First-principles data

According to DFT (r2SCAN), Mo_Ga in gallium monoarsenide has a nearest-neighbor Mo-As distance (charge state +1) of 2.48 Å, a magnitude of the Mo displacement from its lattice site for defect charge +1 of 0.09 Å, a nearest-neighbor Mo-As distance (charge state -1) of 2.42 Å and a magnitude of the Mo displacement from its lattice site for defect charge -1 of 0.01 Å.

According to DFT (r2SCAN), Mo on Ga's site in CuAu-ordered GaAlAs2 (P-4m2) (an ordered alloy) (remark: this charge state isn't settled) has a nearest-neighbor Mo-As distance (charge state 0) of 2.46 Å, a magnitude of the Mo displacement from its lattice site for defect charge 0 of 0.01 Å, a nearest-neighbor Mo-As distance (charge state -1) of 2.45 Å and a magnitude of the Mo displacement from its lattice site for defect charge -1 of 0.01 Å.